1. orthorhombic SnO2 (space group Pnma, No. 62), (001) facet, 5.6 Å slab: hybrid DFT (HSE06) E_surf 0.86 J/m²
2. Ba3Ni2O6 (space group I4/mmm), (101) surface, 3.8 Å film: BEEF-vdW (remark: doubtful: it includes the strain energy of another functional's geometry) E_surf 0.64 J/m²
3. Ag3PTe4 (space group Pmn21), (100) surface, 8.7 Å film: HISS (remark: doubtful: it includes the strain energy of another functional's geometry) E_surf 0.21 J/m²
4. tetragonal Cu2Al (space group I4_1/amd, No. 141), (001) facet, 5.6 Å slab: DFT (PBEsol) E_surf 1.65 J/m²
5. cubic PdZn3 (space group Pm-3m, No. 221), (111) facet, 8.8 Å slab: DFT (r2SCAN) E_surf 1.04 J/m²
6. monoclinic Cd3ZnS3Se (space group Cm, No. 8), (010) facet, 6.1 Å slab: hybrid DFT (HSE06) E_surf 0.35 J/m²
7. tetragonal BaGd2PdO5 (space group P4/mbm, No. 127), (101) facet, 6.5 Å slab: DFT (r2SCAN) E_surf 1.28 J/m²
8. rhombohedral AgCu3Al3 (space group R3m, No. 160), (11-20) facet, 4.1 Å slab: DFT (PBEsol) (remark: doubtful: the cells may differ in a second way, such as a distortion that only some of them made, so their differences needn't come from the stated change) E_surf 1.30 J/m²
9. orthorhombic Ca2MgPAs (space group Cmc2_1, No. 36), (110) facet, 12.2 Å slab: rVV10 (remark: doubtful: it includes the strain energy of another functional's geometry) E_surf 1.16 J/m²
10. tetragonal VMn5Ga4 (space group P4/mmm, No. 123), (110) facet, 4.0 Å slab: DFT (LDA) (remark: doubtful: it includes the strain energy of another functional's geometry) E_surf 2.14 J/m²
11. Ba2PtCu (space group R3m), (11-20) surface, 8.9 Å film: DFT (PBEsol) E_surf 0.61 J/m²
12. tetragonal MgAg2SiTe4 (space group I-42m, No. 121), (100) facet, 15.7 Å slab: DFT (r2SCAN) E_surf 0.46 J/m²
13. Rb4IrO4 (space group C2/m), (010) surface, 6.5 Å film: hybrid DFT (HSE06) E_surf 0.42 J/m²
14. hexagonal UPt3, (0001) facet, 5.0 Å slab: SevenNet-0 (machine-learned potential) E_surf 0.76 J/m²
15. triclinic V2Se3 (space group P-1, No. 2), (010) facet, 13.2 Å slab: DFT (PBEsol) (remark: not the ground state) E_surf 0.65 J/m²
16. monoclinic TiTa2W2Mo4 (space group C2/m, No. 12), (100) facet, 19.2 Å slab: hybrid DFT (HSE06) (remark: doubtful: it includes the strain energy of another functional's geometry) E_surf 3.39 J/m²
17. trigonal Te (space group P3_121, No. 152), (0001) facet, 9.9 Å slab: PET-OMAD-S (machine-learned potential) E_surf 0.43 J/m²
18. tetragonal LaPdGeN (space group P4/nmm, No. 129), (100) facet, 7.9 Å slab: DFT (r2SCAN) E_surf 1.07 J/m²
19. tetragonal Zr2AuAg (space group P4mm, No. 99), (110) facet, 9.8 Å slab: DFT (PBEsol) E_surf 1.63 J/m²
20. Pb4CdTe5 (space group C2/m), (100) surface, 15.4 Å film: DFT (PBEsol) E_surf 0.44 J/m²
21. orthorhombic YRuSn2 (space group Cmcm, No. 63), (001) facet, 3.7 Å slab: PET-OMat-S (machine-learned potential) E_surf 1.14 J/m²
22. monoclinic Sc2Al3Ge2 (space group C2/m, No. 12), (100) facet, 9.6 Å slab: DFT (PBEsol) E_surf 1.33 J/m²
23. hexagonal Ti3AsSe3 (space group P6_3/m, No. 176), (11-20) facet, 9.8 Å slab: hybrid DFT (HSE06) (remark: doubtful: it includes the strain energy of another functional's geometry) E_surf 0.91 J/m²
24. orthorhombic Au2Al (space group Pnma, No. 62), (001) facet, 8.9 Å slab: DFT (LDA) (remark: doubtful: it includes the strain energy of another functional's geometry) E_surf 1.58 J/m²